Calculated properties

Ba₂Ag₃In [No. 8] by r²SCAN, from the optical spectrum => plasma energy of the free electrons 2.39 eV
Nb₈Ru [No. 69] by r²SCAN+rVV10, from the optical spectrum => plasma energy of the free electrons 5.96 eV
CsCl-type YMg by r²SCAN, from the optical spectrum => plasma energy of the free electrons 4.11 eV
Zr5Os [C2/m] by r²SCAN, from the optical spectrum => plasma energy of the free electrons 3.92 eV
NbMoS₄ [No. 6] by r²SCAN, from the optical spectrum => plasma energy of the free electrons 2.07 eV
Pd₅B [No. 14] by r²SCAN, from the optical spectrum => plasma energy of the free electrons 4.95 eV
ZrIn [No. 123], wavelength: 930, thickness: 10 by r²SCAN, from the optical spectrum => plasma energy of the free electrons 5.05 eV
Nd₂ZnSi₃ [No. 44] by r²SCAN, from the optical spectrum => plasma energy of the free electrons 2.74 eV